a-In-Zn-O (cation ratio In:Zn = 1:5), O atom (bonded to 1 In and 3 Zn; 3.30 Å from the defect) at an O vacancy holding one H (charge -1; as H on metal; the missing O was bonded to 2 In and 1 Zn; nearest metals In at 1.7 Å, Zn at 1.8 Å, In at 2.6 Å, Zn at 2.8 Å and In at 3.0 Å) by DFT-r2SCAN (remark: not checked against measurements; a learned potential made the glass; it may ionize in a larger cell; metals trap two of the electrons, and in HSE06 such forms are almost never as stable as charge +1; without the cell's charged background, about 0.2 eV higher per unit of positive charge; with the core hole its sign may differ) => initial-state O 1s binding-energy shift (relative to its element's mean in the defect-free film) -0.64 eV, initial-state O 1s binding-energy shift (relative to the same atom without the defect) -0.07 eV
In-Ga-Zn oxide (amorphous, 3:2:1 metal atomic ratio), O atom (bonded to 2 In and 2 Zn; to 3 In and 1 Zn without the defect; 3.81 Å from the defect) at an O vacancy holding one H (charge -1; as H on metal; the missing O was bonded to 1 In, 1 Ga and 2 Zn; nearest metals Ga at 1.8 Å, Zn at 2.1 Å, In at 2.4 Å, Zn at 2.7 Å and Ga at 3.2 Å) by DFT-r2SCAN (remark: not checked against measurements; a learned potential made the glass; it may ionize in a larger cell; metals trap two of the electrons, and in HSE06 such forms are almost never as stable as charge +1; without the cell's charged background, about 0.2 eV higher per unit of positive charge; with the core hole its sign may differ) => initial-state O 1s binding-energy shift (relative to its element's mean in the defect-free film) -0.28 eV, initial-state O 1s binding-energy shift (relative to the same atom without the defect) -0.15 eV
In-Ga-Zn oxide (amorphous, 2:3:1 metal atomic ratio), O atom (bonded to 2 In and 1 Ga; 2.44 Å from the defect) at an O vacancy holding one H (charge -1; as H on metal; the missing O was bonded to 2 In, 1 Ga and 1 Zn; nearest metals In at 1.7 Å, Zn at 2.2 Å, Ga at 2.3 Å, In at 3.1 Å and Ga at 3.4 Å) by DFT-r2SCAN (remark: not checked against measurements; a learned potential made the glass; it may ionize in a larger cell; metals trap two of the electrons, and in HSE06 such forms are almost never as stable as charge +1; without the cell's charged background, about 0.2 eV higher per unit of positive charge; with the core hole its sign may differ) => initial-state O 1s binding-energy shift (relative to its element's mean in the defect-free film) -0.39 eV, initial-state O 1s binding-energy shift (relative to the same atom without the defect) -0.28 eV
In-Ga-Zn oxide (amorphous, 2:1:2 metal atomic ratio), O atom (bonded to 2 In and 1 Zn; 3.10 Å from the defect) at an O vacancy (charge +2; the missing O was bonded to 1 In, 1 Ga and 1 Zn; nearest metals Zn at 2.7 Å, Zn at 2.7 Å, Ga at 2.8 Å, In at 3.1 Å and Ga at 3.6 Å) by DFT-r2SCAN (remark: not checked against measurements; a learned potential made the glass; includes a lasting rearrangement of the glass; without the cell's charged background, about 0.2 eV higher per unit of positive charge; with the core hole its sign may differ) => initial-state O 1s binding-energy shift (relative to its element's mean in the defect-free film) 0.05 eV, initial-state O 1s binding-energy shift (relative to the same atom without the defect) 0.35 eV